Relaxed structures from a DFT study of O on As's site next to Se on As's site in GaAs (F-43m)

They can include metastable forms, forms that only their symmetry keeps from distorting, and reference structures, such as a clean host or a free molecule. Many lattices were held, and may come from another functional. Learned potentials proposed many of the starting structures, and made any amorphous part.

A supercell with the defect (106 As, 108 Ga, 1 O and 1 Se atoms, charge +1, net moment 1 μB), relaxed in HSE06:
216
Lattice="0 0 -17.0037 17.0042 0 0 0 -17.0043 0" pbc="T T T"
Ga 14.148 -14.148 -16.995
Ga 0.027 -5.668 -16.998
Ga 5.668 -0.026 -16.998
Ga 16.91 -16.91 -16.929
As 4.253 -6.992 -15.694
As 6.993 -4.253 -15.694
As 1.419 -15.566 -15.572
As 7.081 -15.6 -15.595
As 12.738 -15.582 -15.588
As 4.253 -12.751 -15.587
As 9.911 -12.752 -15.594
As 15.582 -12.738 -15.588
As 1.422 -9.914 -15.589
As 7.078 -9.911 -15.599
As 12.752 -9.911 -15.594
As 9.911 -7.078 -15.599
As 15.6 -7.081 -15.595
As 12.751 -4.253 -15.587
As 1.393 -4.226 -15.574
As 4.226 -1.392 -15.574
As 9.914 -1.422 -15.59
As 15.566 -1.419 -15.572
Ga 14.149 -16.991 -14.157
Ga 5.666 -14.178 -14.177
Ga 11.325 -14.164 -14.167
Ga 16.991 -14.149 -14.157
Ga 2.839 -11.328 -14.171
Ga 8.495 -11.332 -14.175
Ga 14.164 -11.325 -14.167
Ga 0.005 -8.499 -14.172
Ga 11.332 -8.495 -14.175
Ga 5.665 -8.443 -14.234
Ga 2.838 -5.653 -14.192
Ga 8.443 -5.665 -14.233
Ga 14.178 -5.666 -14.176
Ga 5.653 -2.838 -14.192
Ga 11.328 -2.838 -14.171
Ga 8.499 -0.005 -14.172
Ga 2.813 -16.994 -14.14
Ga 16.994 -2.813 -14.141
As 9.913 -15.589 -12.753
As 7.081 -12.756 -12.762
As 12.751 -12.751 -12.754
As 4.259 -9.883 -12.79
As 9.918 -9.918 -12.76
As 15.589 -9.913 -12.753
As 1.429 -7.076 -12.77
As 7.075 -7.075 -12.772
As 12.756 -7.081 -12.762
As 9.883 -4.259 -12.79
As 4.248 -4.248 -12.761
As 7.076 -1.429 -12.77
As 4.248 -15.578 -12.745
As 15.582 -15.582 -12.745
As 1.42 -12.741 -12.748
As 15.578 -4.248 -12.745
As 1.408 -1.408 -12.73
As 12.74 -1.42 -12.748
Ga 5.665 -11.325 -11.357
Ga 8.499 -8.499 -11.352
Ga 11.325 -5.665 -11.357
Ga 16.995 -16.995 -11.315
Ga 2.833 -14.16 -11.324
Ga 8.496 -14.172 -11.336
Ga 14.164 -14.164 -11.33
Ga 0.001 -11.325 -11.329
Ga 11.334 -11.334 -11.337
Ga 2.839 -8.496 -11.347
Ga 14.172 -8.496 -11.336
Ga 0.01 -5.665 -11.344
Ga 5.665 -5.665 -11.342
Ga 2.836 -2.837 -11.332
Ga 8.496 -2.839 -11.347
Ga 14.16 -2.833 -11.325
Ga 5.665 -0.01 -11.344
Ga 11.325 -0.001 -11.329
As 1.419 -15.582 -9.906
As 7.079 -15.6 -9.922
As 12.75 -15.589 -9.917
As 9.919 -12.757 -9.923
As 15.589 -12.75 -9.917
As 4.257 -12.746 -9.912
As 1.425 -9.907 -9.917
As 7.087 -9.923 -9.934
As 12.757 -9.919 -9.923
As 4.253 -7.084 -9.923
As 9.923 -7.087 -9.934
As 15.6 -7.079 -9.922
As 1.42 -4.252 -9.918
As 7.084 -4.253 -9.923
As 12.747 -4.257 -9.913
As 4.252 -1.42 -9.918
As 9.907 -1.425 -9.917
As 15.581 -1.419 -9.906
Ga 0.001 -14.163 -8.495
Ga 5.666 -14.193 -8.492
Ga 11.333 -14.173 -8.5
Ga 2.84 -11.327 -8.495
Ga 8.502 -11.343 -8.509
Ga 14.173 -11.334 -8.5
Ga 0.008 -8.491 -8.495
Ga 5.671 -8.51 -8.515
Ga 11.343 -8.502 -8.509
Ga 2.843 -5.666 -8.502
Ga 8.51 -5.672 -8.515
Ga 14.193 -5.666 -8.492
Ga 0.003 -2.84 -8.498
Ga 5.666 -2.843 -8.502
Ga 11.327 -2.84 -8.495
Ga 2.84 -0.003 -8.498
Ga 8.491 -0.008 -8.495
Ga 14.163 -0.001 -8.495
As 9.916 -15.596 -7.085
As 15.586 -15.586 -7.082
As 1.422 -12.75 -7.077
As 7.086 -12.769 -7.09
As 12.756 -12.756 -7.086
As 4.258 -9.909 -7.075
As 9.929 -9.929 -7.096
As 15.596 -9.916 -7.085
As 1.432 -7.073 -7.07
As 7.104 -7.104 -7.11
As 12.769 -7.086 -7.09
As 4.259 -4.259 -7.077
As 9.909 -4.258 -7.075
As 1.422 -1.422 -7.085
As 7.073 -1.432 -7.07
As 12.75 -1.423 -7.077
As 4.258 -15.627 -7.049
As 15.627 -4.258 -7.049
Ga 2.843 -14.175 -5.669
Ga 8.498 -14.187 -5.665
Ga 14.17 -14.17 -5.664
Ga 0.008 -11.327 -5.662
Ga 5.672 -11.349 -5.678
Ga 11.342 -11.343 -5.668
Ga 2.841 -8.489 -5.653
Ga 8.516 -8.516 -5.681
Ga 14.187 -8.498 -5.665
Ga 5.696 -5.697 -5.695
Ga 11.349 -5.672 -5.678
Ga 2.835 -2.836 -5.668
Ga 8.489 -2.841 -5.654
Ga 14.175 -2.843 -5.669
Ga 0.004 -0.004 -5.682
Ga 11.327 -0.008 -5.662
Ga 0.063 -5.663 -5.604
Ga 5.663 -0.063 -5.605
As 1.41 -15.592 -4.251
As 12.751 -15.592 -4.251
As 4.252 -12.756 -4.251
As 9.921 -12.768 -4.253
As 15.592 -12.751 -4.251
As 7.104 -9.945 -4.271
As 12.768 -9.921 -4.253
As 9.945 -7.104 -4.271
As 12.757 -4.253 -4.251
As 15.592 -1.41 -4.252
As 7.074 -15.609 -4.238
As 1.431 -9.907 -4.243
As 4.296 -7.083 -4.247
As 15.609 -7.074 -4.238
As 7.083 -4.297 -4.247
As 9.907 -1.431 -4.244
As 1.544 -4.254 -4.146
As 4.253 -1.543 -4.146
Ga 2.882 -16.97 -2.875
Ga 5.697 -8.534 -2.86
Ga 8.534 -5.697 -2.86
Ga 16.969 -2.883 -2.875
Ga 0.007 -14.156 -2.83
Ga 5.665 -14.175 -2.833
Ga 11.321 -14.192 -2.829
Ga 8.51 -11.35 -2.837
Ga 2.846 -11.331 -2.834
Ga 14.192 -11.321 -2.829
Ga 11.35 -8.51 -2.837
Ga 0.068 -8.441 -2.827
Ga 14.175 -5.665 -2.833
Ga 11.332 -2.846 -2.834
Ga 8.442 -0.068 -2.828
Ga 14.156 -0.007 -2.83
Ga 3.132 -5.571 -2.707
Ga 5.573 -3.13 -2.709
O 4.611 -4.609 -1.746
As 7.095 -7.095 -1.462
As 4.25 -15.594 -1.396
As 9.881 -15.626 -1.425
As 15.56 -15.56 -1.432
As 7.084 -12.759 -1.418
As 1.42 -12.742 -1.417
As 12.743 -12.743 -1.426
As 4.26 -9.914 -1.423
As 9.913 -9.913 -1.426
As 15.626 -9.881 -1.425
As 12.759 -7.084 -1.418
As 1.529 -6.992 -1.414
As 9.914 -4.26 -1.423
As 15.594 -4.25 -1.396
As 6.993 -1.528 -1.414
Se 1.37 -1.37 -1.393
As 12.742 -1.42 -1.417
Ga 5.583 -5.583 -0.274
Ga 2.831 -14.155 0
Ga 8.499 -14.18 -0.003
Ga 0.001 -11.323 0
Ga 5.668 -11.337 -0.008
Ga 11.328 -11.328 -0.002
Ga 2.84 -8.499 0
Ga 8.496 -8.497 -0.003
Ga 14.18 -8.499 -0.003
Ga 11.337 -5.668 -0.008
Ga 2.906 -2.905 0.001
Ga 8.499 -2.84 0
Ga 14.154 -2.831 0
Ga 11.323 -0.002 0
